DFT results

Formula; Space group; Case; Functional; Remark; Result
gas-phase oxidative addition NbCp(CO)3 + SiH4 → NbH(SiH3)Cp(CO)3; -; -; transition-state theory with Eckart tunneling on PW6B95-D3(BJ)//ωB97X-D3(BJ); "the same calculation in ωB97M-V missed its lab check on rates; in ωB97M-V at 300 °C it's limited by collisions, so only an upper bound; overstated, as the saddle lies below the reactants; may be far slower at low pressure"; "decadic logarithm of the reaction rate constant in cm³ per molecule per second at 100 °C in the high-pressure limit -9.4; decadic logarithm of the reaction rate constant in cm³ per molecule per second at 200 °C in the high-pressure limit -9.3; decadic logarithm of the reaction rate constant in cm³ per molecule per second at 300 °C in the high-pressure limit -9.3; decadic logarithm of the reaction rate constant in cm³ per molecule per second at 400 °C in the high-pressure limit -9.3"
gas-phase dissociation SiMe3F⁺ → SiMe3 + F⁺; -; -; ωB97M-V//ωB97X-D3(BJ); not checked against measurements; E_diss at 0 K 14.53 eV
polar orthorhombic (Pca21) HfO2 with La on 12.5% of the cation sites and Nb on 12.5% of the cation sites; -; stress-free, one quasi-random Hf24La4Nb4O64 cell; DFT-LDA; not checked against measurements; "bulk modulus (Voigt–Reuss–Hill average) 196 GPa; Hill shear modulus, GH 96 GPa"
amorphous mixed oxide of indium, gallium and zinc in the atomic proportions 3:1:2; -; "O atom (bonded to 2 In and 1 Ga; 3.23 Å from the defect) at an O vacancy (charge +2; the missing O was bonded to 2 In and 1 Zn; nearest metals Zn at 2.0 Å, In at 2.3 Å, In at 2.6 Å, Ga at 3.2 Å and Zn at 3.3 Å)"; LAK on r2SCAN geometries; "such values missed their lab check; a learned potential made the glass"; ¹⁷O quadrupolar coupling constant C_Q 5.17 MHz
originally adsorbate-free β-Si3N4(10-10) with 0.8 × 10¹⁴ N atoms/cm² each replaced by 3 Cl; -; reaction N(surface) + 3 HCl(g) → 3 Cl(surface) + NH3(g), 1.32 nm² supercell; RPBE//r2SCAN+rVV10; "not checked against measurements; a rebuilt layer, which a real surface needn't reach"; average ΔE of reaction over the coverage range from zero to the present coverage -7.07 eV
aluminum and molybdenum co-doped tetragonal-phase ZrO2 (P42/nmc), at 12.5% and 6.25% of cation sites, respectively; -; σ = 0, single SQS configuration, Zr26Al4Mo2O64; r2SCAN+rVV10; the tetragonal cell is distorted, and is tetragonal only on average; volume per cation site 33.23 Å^3
BaSn; Cmcm, orthorhombic; r2SCAN-relaxed structure, c < a < b; r2SCAN + Boltzmann transport with a constant mean free path; "this method missed its lab check; the mean Hall coefficient's sign depends on the scattering that is assumed; so anisotropic that a polycrystal's value can lie far from the mean"; "low-field ordinary Hall constant at 295 K for a field applied along the a direction (positive if hole-like) -52.2 ×10⁻¹⁰ m³/C; ordinary RH at 295 K (H ∥ b, low-field limit, negative if electron-like) 34.4 ×10⁻¹⁰ m³/C; low-field ordinary Hall coeff. (295 K, B ∥ c, n-type negative) -48.5 ×10⁻¹⁰ m³/C; orientation-averaged normal Hall coefficient at 295 K (low field, negative for n-type conduction) -22.1 ×10⁻¹⁰ m³/C"
gas-phase dissociative ionization e⁻ + GaF3(SMe2) → GaF3⁺ + Me2S + 2 e⁻; -; -; B2GP-PLYP-D3(BJ)//ωB97X-D3(BJ); not checked against measurements; minimum energy thermochemically required for the reaction at 0 K 15.43 eV
gaseous Et2S; -; name: diethyl sulfide; binary-encounter-Bethe (BEB) theory on Hartree-Fock orbitals with an ωB97M-V threshold; not checked against measurements; "electron collisional ionisation rate coefficient in a Maxwellian plasma with kT_e = 2 eV 5.2e-16 m³/s; electron collisional ionisation rate coefficient in a Maxwellian plasma with kT_e = 3 eV 3.5e-15 m³/s; electron collisional ionisation rate coefficient in a Maxwellian plasma with kT_e = 5 eV 2.1e-14 m³/s; electron collisional ionisation rate coefficient in a Maxwellian plasma with kT_e = 10 eV 1e-13 m³/s"
interstitial H in amorphous In-Ga-Zn oxide (In:Ga:Zn = 5:1:3); -; 168-atom sample no. 6, Fermi level at the conduction band minimum, against ½H2; HISS; "a learned potential made the glass; not checked against measurements"; "minimum formation energy among the sites for charge +1 -1.05 eV; defect formation energy at the lowest-energy site (q = -1, only the hydride counted for q = -1) 0.71 eV; formation energy of the charge -1 defect at its most stable site as an OH group with two electrons trapped alongside -0.03 eV"
the reaction MoOCl4* → MoOCl3* + Cl* on Mo(110) precovered with 10.7 Si per nm²; -; 1.12 nm² cell; r2SCAN+rVV10//rev-vdW-DF2; "the same calculation in rev-vdW-DF2 missed its lab check on clean surfaces' barriers; the clean surface's value is doubtful"; transition-state destabilisation relative to the clean surface, both energies referenced to the gas (positive = less stable) 3.66 eV
one excess Al atom in hydrogenated a-SiCN at 21 at.% H; -; charge: 0, configurational average over supercells; DFT (r2SCAN); "the glass is a bond-switching model; the guest binds to a flaw of the glass in some cells"; "Bader atomic charge of Al at the migration starting point 2.34 e; net spin moment at the initial site of the migration path 1 μ_B; first-neighbor distance of Al at the starting point of the migration path 1.88 Å; strain energy of the glass in the initial state of migration 3.11 eV"
Si2ON2; Cmc21, orthorhombic; substitutional Er impurity at the Si site; hybrid DFT (HSE06); "the carriers may be the host's own; a charge may not be stable; the host's gap may be too narrow; not checked against measurements; 4f levels left out"; "(+3/0) transition level above the valence band 0.62 eV; (+3/0) transition level below the conduction band 5.97 eV"
InP; F-43m, cubic; twin lamella three spacings thick on (111), two-interface total; PBEsol on r2SCAN geometries; not checked against measurements; fault energy per unit area 18.2 mJ/m²
one In atom on free-standing monolayer h-BN with a six-atom hole (one ring) whose 6 rim atoms each carry one H; -; where it lands, in a periodic sheet of 72 atoms; r2SCAN+rVV10; -; "highest occupied eigenvalue aligned to the electrostatic vacuum potential on the atom's side -3.34 eV; LUMO energy relative to the vacuum level on the atom's side -2.11 eV"
the gas-phase ion-pair formation e⁻ + MePO3H2 → CH3P(O)OH⁺ + OH⁻ + e⁻; -; parent molecule: methylphosphonic acid; PBE0-D3(BJ)//ωB97X-D3(BJ); not checked against measurements; minimum energy thermochemically required for the reaction at 0 K 10.96 eV
the reaction Si2H6* → SiH3SiH2* + H* on Si-terminated Mo3Si(110); -; -; r2SCAN+rVV10//rev-vdW-DF2; "not checked against measurements; an adsorbate has partly split"; reaction energy relative to isolated adsorbed species, without coadsorbate interactions -0.48 eV
low-density amorphous InGaZnO4 (5.24 g/cm³); -; "Ga atom (bonded to 4 O; 3.81 Å from the defect) at an O vacancy (charge +2; the missing O was bonded to 1 In, 1 Ga and 1 Zn; nearest metals In at 1.8 Å, Zn at 2.1 Å, Ga at 2.5 Å, Zn at 2.8 Å and Zn at 3.1 Å)"; LAK on r2SCAN geometries; "such values missed their lab check; a learned potential made the glass; includes a lasting rearrangement of the glass"; ⁷¹Ga quadrupolar coupling constant C_Q 22.6 MHz
PtSi; Pnma, orthorhombic; randomly placed Si atoms on Pt sites, concentration 6% on the platinum sublattice, 3.0 per 100 sites overall; DFT (PBEsol); "the perfect host distorts too; many defects may have changed form on relaxing"; "ρ_calc 11.8 g cm⁻³; (V − V_perfect)/V_perfect at equal number of lattice sites (uncertainty ≥ 0.5 pp) 0.6 %"
a shorted capacitor of polar (Pca21) Hf0.5Zr0.5O2 (001) between Ti-ended TiN(111) electrodes; -; 8 cation planes thick, ordered alloy, rock-salt TiN strained to fit the film, abrupt single-domain model, polarization counted from cubic fluorite, with 1/2 N added for each outermost cation at its top interface, polarized toward the top interface; TASK on r2SCAN+rVV10 geometries; "not checked against measurements; a band edge is near the Fermi level in r2SCAN+rVV10, so carriers may spill into the film; the reference film became distorted at an interface"; top-interface CBO shift from the stoichiometric-interface value -0.36 eV
short-circuited metal-ferroelectric-metal capacitor of P4mm PbTiO3(001) with RuO2-terminated SrRuO3(001) as the metal; -; 17 cation planes thick, ending in PbO, cubic perovskite SrRuO3 strained to fit the film, abrupt single-domain model, with Sr in place of all the outermost cations at its top interface; PBEsol on r2SCAN+rVV10 geometries; "not checked against measurements; carriers spilled into the film in r2SCAN+rVV10, so barriers and fields reflect a pinned band edge, not the interface; sensitive to spin; a band edge is near the Fermi level in r2SCAN+rVV10, so carriers may spill into the film; such voltages were far off in lab checks, mostly with the wrong sign"; built-in voltage Vbi (top minus bottom electron barrier, D = 0) 0.05 V
alpha-quartz SiO2; -; substitutional C impurity at the O site next to a substitutional B impurity at the Si site, charge -1, spin 1, about C1 symmetry, nucleus: Si with 3 O at 1.63 to 1.64 Å and 1 C at 1.78 Å, 1.78 Å from the atom with the most spin; PBEsol on HSE06 geometries; the isotropic part lacks core polarization; "²⁹Si Fermi contact term 22.9 MHz; ²⁹Si dipolar hyperfine coupling T (A∥ = a_iso + 2T) 2.58 MHz"
a single Ru adatom on Ti(0001) under 3% of biaxial compression; -; -; r2SCAN+rVV10; "not checked against measurements; probably depends on the cell's size; the clean slab's structure differs between functionals"; adatom migration barrier for hopping in the most favourable direction 0.242 eV
ordered Ga0.125Al0.875N; Cm, monoclinic; substitutional P impurity at the Ga site, atomically ordered alloy; hybrid DFT (HSE06); a further charge may be stable; "maximum stable charge state 2 e; q_min (lowest stable charge state) 0.00 e"
bare monoclinic ZrO2(-111); -; O atom (bonded to H and C, and to Zr of the surface) of intact adsorbed HCOOH, coverage 0.75 per nm²; r2SCAN+rVV10; at best metastable, as a reacted form is lower; "O–H bond length 0.97 Å; O–C bond length 1.48 Å; O–Zr bond length to the surface 2.29 Å; height above the topmost non-hydrogen atom of the adsorbate-free surface 1.2 Å"
wurtzite AlN with 16.7% Mg and 8.33% Ta on the cation sublattice; -; (0001) film, +3% biaxial strain, one Al36Mg8Ta4N48 SQS, single-domain; DFT-LDA; not checked against measurements; "elastic tensor component C11 295 GPa; elastic tensor component C12 110 GPa; elastic tensor component C13 118 GPa; elastic tensor component C33 171 GPa; elastic tensor component C44 114 GPa"
CH3NCH2* dissociation to CH3NCH* + H* on Si-terminated RhSi(011), a MnP-type structure indexed with b < a < c; -; -; RPBE//rev-vdW-DF2; not checked against measurements; reaction energy relative to isolated adsorbed species, without coadsorbate interactions 0.06 eV
reaction in which Br2 in water oxidizes the germanium–tellurium bond of the GeTe model cluster GeH2(OH)-TeGeH3; -; 3 extra explicit H2O, [etchant] = 1 M, multistep oxidation pathway; r2SCAN-D4/SMD//B3LYP-D4; "this method missed its lab check; rough, as its top isn't a saddle"; "Gibbs free energy barrier at 25 °C (largest rise from the reactants or any preceding minimum) 29.6 kJ mol⁻¹; per-bond log10 TST rate (rate in s⁻¹) for 1 M etchant at T = 25 °C 7.6"
a-Hf2Si2O5N2; -; reaction Si-O + HF → Si-F + H-O of one molecule with one Si-O bond, at one 1.6 Å bond picked for a low transition state, with the attacked Si bonded to 3 O and 1 N, and the leaving O to 1 Si and 1 Hf at an angle of 137° to the bond; r2SCAN+rVV10; "a learned potential made the glass; other bonds change too"; zero-point shift in the energy of the molecular precursor state at the bond (free gas and empty glass as reference) 0.04 eV
BPSG with an atomic ratio B:P:Si = 3:2:14 (modeled as Si28B6P4O75); -; reaction B-O + H2 → B-H + H-O of one molecule with one B-O bond, B–O scission at a site chosen as representative, 1.35 Å bond, target B bound to 3 O, leaving-group O shared by 1 B and 1 Si with a bridging angle of 142°; r2SCAN+rVV10; "this method missed its lab check on reaction energies; the glass is a bond-switching model"; energy of the product minus that of the free molecule plus the empty glass 0.91 eV
Si; Fd-3m; ordered alloy with B on 1 of 32 Si sites, neutral Si31B cell of symmetry I-43m, in tension along [111], other stresses relaxed; DFT (r2SCAN); past the peak, where the crystal may have given way; ε_trans along [1-10] at ε_axial = +17.2% -1.6 %
nonpolar o-phase (Pbcn) HfO2 (110) film with 6 layers of metal ions and vacuum on both sides; -; indices in the a, b, c = 4.9, 5.7, 5.2 Å setting, adsorbate-free; r2SCAN+rVV10; "the same calculation in HSE06 missed its lab check; the k-mesh can miss a band edge"; IP (bulk VBM, average of both sides) 7.05 eV